Calculated properties

Co4Ni3Pt (Pmma) / r2SCAN / plasma frequency 5.43 eV / rms Fermi velocity 4.57 ×10⁵ m/s / resistivity times mean free path 9.98 ×10⁻¹⁶ Ω m² / lowest plasma frequency 5.22 eV / highest plasma frequency 5.81 eV / resistivity times mean free path along best axis 8.13 ×10⁻¹⁶ Ω m²
Sc5ZrRu4 (P4/mmm) / r2SCAN / states at the Fermi level per eV per atom of its element (Sc 3d) 0.46 / states at the Fermi level per eV per atom of its element (Zr 4d) 1.55 / states at the Fermi level per eV per atom of its element (Ru 4d) 0.39
Sc2CoIrGa4 (Amm2) / r2SCAN / volume 16.1 Å³/atom
CsVO2(SO4) (Pbcm) / r2SCAN / quadrupole coupling size (V) 8.15 MHz / highest NQR line (V) 1.58 MHz / field gradient Vzz (S) -4.69 ×10²¹ V/m² / field gradient's asymmetry (S) 0.96 / quadrupole coupling size (S) 7.88 MHz / highest NQR line (S) 4.51 MHz
Zr5NbRu4 (P4/mmm) / r2SCAN / plasma frequency 4.27 eV / rms Fermi velocity 5.21 ×10⁵ m/s / resistivity times mean free path 14.7 ×10⁻¹⁶ Ω m² / lowest plasma frequency 3.12 eV / highest plasma frequency 4.74 eV / resistivity times mean free path along best axis 11.8 ×10⁻¹⁶ Ω m²
SrRh2IrGa4 (R-3m) / r2SCAN / states at the Fermi level 0.42 per eV per atom
PdPt3B2 (Pm) / r2SCAN / states at Fermi level with spin-orbit coupling 0.23 per eV per atom
Pt15AlSn4 (P4/mmm) / r2SCAN / colour CIELAB (L*) 83 / colour CIELAB (a*) -2 / colour CIELAB (b*) 2 / colour CIELAB (C*) 3
RaPdTeO6 (P312) / r2SCAN / hole mass (in the ab plane) 3.9 m_e / hole mass (along c) 5.9 m_e
Ti3ZnCN (P-3m1) / r2SCAN / energy of formation -1.09 eV/atom
C12H28N4O2P2 (P-1) / r²SCAN+rVV10 / elastic constant (C44) 7.4 GPa / elastic constant (C55) 5.6 GPa / elastic constant (C66) 5.9 GPa / elastic constant (C14) -0.2 GPa / elastic constant (C15) 1.9 GPa / elastic constant (C16) 2.5 GPa
BiSc(PO4)2 (P-3m1) / r2SCAN / energy of formation -2.53 eV/atom
ScPt2Si (Cmcm) / r2SCAN / plasma frequency 3.73 eV / rms Fermi velocity 5.92 ×10⁵ m/s / resistivity times mean free path 22.5 ×10⁻¹⁶ Ω m² / lowest plasma frequency 2.87 eV / highest plasma frequency 5.00 eV / resistivity times mean free path along best axis 13.2 ×10⁻¹⁶ Ω m²
CaMnPH (P4/nmm) / r2SCAN / theoretical band gap 0.56 eV
Y2Ga3Ge (Pmm2) / r2SCAN / field gradient Vzz (Ge) -4.95 ×10²¹ V/m² / field gradient's asymmetry (Ge) 0.31 / quadrupole coupling size (Ge) 23.5 MHz / highest NQR line (Ge) 3.88 MHz
Ba2GaTiSe5 (Cmc21) / r²SCAN+rVV10 / electrons per atom (filled shells, Ba 5p) 6.0 / band centre from the valence band top (filled shells, Ba 5p) -13.27 eV / electrons per atom (filled shells, Ga 4s) 1.0 / band centre from the valence band top (filled shells, Ga 4s) -8.08 eV / electrons per atom (filled shells, Ga 4p) 1.8 / electrons per atom (filled shells, Ti 3d) 2.6
SrLa4Au5 (P4/mmm) / r2SCAN / shear modulus 21.3 GPa / Young's modulus 57.4 GPa / Poisson ratio 0.35 / density 9.97 g/cm³ / hydrostatic bulk modulus 63.5 GPa / universal anisotropy index 0.04
Tl3ScCr2Se6 (C2/m) / r2SCAN / states at the Fermi level per eV per atom of its element (Tl 6s) 0.009 / states at the Fermi level per eV per atom of its element (Tl 6p) 0.034 / states at the Fermi level per eV per atom of its element (Sc 3d) 0.008 / states at the Fermi level per eV per atom of its element (Cr 3d) 0.070 / states at the Fermi level per eV per atom of its element (Se 4p) 0.026
Y8Se3S4 (C2/m) / r2SCAN / colour CIELAB (L*) 79 / colour CIELAB (a*) 1 / colour CIELAB (b*) 18 / colour CIELAB (C*) 18
InRhO3 perovskite / r2SCAN / distance to the next valence band 0.00 eV
chlorothiazide form I (C7H6O4N3S2Cl) / r²SCAN+rVV10 / mean Bader charge (C) 0.23 e / mean Bader charge (H) 0.32 e / mean Bader charge (O) -1.39 e / mean Bader charge (N) -1.44 e / mean Bader charge (S) 3.23 e / mean Bader charge (Cl) -0.18 e
Zr3Rh2Sn3 (P-62m) / r2SCAN / interband ε2 (0.5 eV) 45 / interband ε2 (0.75 eV) 49 / interband ε2 (1 eV) 63 / interband ε2 (1.25 eV) 41 / interband ε2 (1.5 eV) 30 / interband ε2 (2 eV) 19
SrNi3Ge2 (P63/mmc) / r2SCAN / states at the Fermi level per eV per atom of its element (Sr 4d) 0.28 / states at the Fermi level per eV per atom of its element (Ni 3d) 0.51 / states at the Fermi level per eV per atom of its element (Ge 4s) 0.032 / states at the Fermi level per eV per atom of its element (Ge 4p) 0.25
Y3MgIr2PdZn2 (Amm2) / r2SCAN / field gradient Vzz (Mg) -0.71 ×10²¹ V/m² / field gradient's asymmetry (Mg) 0.51 / quadrupole coupling size (Mg) 3.40 MHz / highest NQR line (Mg) 0.976 MHz / field gradient Vzz (Pd) 6.49 ×10²¹ V/m² / field gradient's asymmetry (Pd) 0.95
(NH4)2PdBr6 (Fm-3m) / r²SCAN+rVV10 / electron density of states mass 0.83 m_e / effective density of conduction states at 300 K 1.9e+19 per cm³ / distance to the next conduction band 1.12 eV / hole mass 1.3 m_e / hole density of states mass 5.8 m_e / effective density of valence states at 300 K 3.5e+20 per cm³
In5Sn (R32) / r2SCAN / volume 26.6 Å³/atom
TlMgVBr6 (C2) / r²SCAN+U+rVV10 / nearest neighbours (V–Br) 2.53 Å / nearest neighbours (Mg–Br) 2.65 Å / nearest neighbours (Tl–Br) 3.23 Å
LiAgPtCl6 (P-31c) / r2SCAN / mean Bader basin volume (Li) 3.5 Å³ / mean Bader basin volume (Ag) 19.1 Å³ / mean Bader basin volume (Pt) 14.5 Å³ / mean Bader basin volume (Cl) 26.8 Å³
Cs2PbCu2Cl6 (C2/m) / HSE06 / theoretical band gap 3.26 eV
Rb8Au5Br (I-4) / r2SCAN / energy of formation -0.49 eV/atom
C14H10CdN6S2 (P-1) / r²SCAN+rVV10 / hole mass (at 19° from a) 0.50 m_e / hole mass (at 15° from [110]) 2.3 m_e / hole mass (normal to the ab plane) 12 m_e
Y9AlSi3S21 (R3) / r2SCAN / energy of formation -1.90 eV/atom